{"formula": "a-InGaZnO (In:Ga:Zn = 1:2:1)", "case": "O atom (of a hydroxyl; neighbours Ga at 1.87 Å (which has 4 O), Ga at 1.89 Å (5 O); H at 1.016 Å; 1.02 Å from the defect) at interstitial H (charge +1; as a hydroxyl; nearest metals Ga at 2.3 Å, Ga at 2.6 Å, In at 2.7 Å, Ga at 2.8 Å and In at 3.0 Å)", "xc": "r²SCAN ΔSCF", "remark": "a learned potential made the glass; without the cell's charged background, about 0.2 eV higher per unit of positive charge", "O 1s BE shift vs. mean O BE of the defect-free film [eV]": 1.28}
{"formula": "elementary step Rh(cyclo[C(CH2)CHCHCHCH])(ads) → Rh(ads) + cyclo[C(CH2)CHCHCHCH](ads) on the Rh(100) surface", "xc": "optB88-vdW//rev-vdW-DF2", "remark": "this method puts whole depositions too far uphill; an adsorbate's ring lies on the surface, and has nearly left its metal", "ΔE_rxn (species adsorbed separately) [eV]": -0.08}
{"formula": "β-Ga2O3", "sg": "C2/m", "case": "S on O's site next to a vacancy of Ga, on the Ga site with 4 O neighbours at a mean 1.84 Å and the O site with 3 Ga neighbours at a mean 1.87 Å, net spin 0 μB at charge +3 and 1 μB at charge +2", "xc": "r2SCAN", "remark": "it has rearranged away from the named sites; the same atoms are lower as another defect; one charge is never the lowest (negative U); such values missed their lab check", "lattice relaxation energy in charge state +3, starting from the relaxed structure of charge state +2 [eV]": 1.53}
{"formula": "HfSiO4", "sg": "I41/amd", "case": "N on O's site next to Si on Hf's site, charge -1, atom: O with 2 Si at 1.64 to 1.74 Å and 1 Hf at 2.17 Å, 1.7 Å from the defect", "xc": "r²SCAN ΔSCF", "remark": "such values missed their lab check", "O 1s core-level binding energy shift from the defect-free crystal [eV]": 0.83, "initial-state component of the oxygen 1s XPS chemical shift, referenced to the defect-free host [eV]": 0.53, "final-state term of the O 1s CLS (referenced to the defect-free bulk) [eV]": 0.30}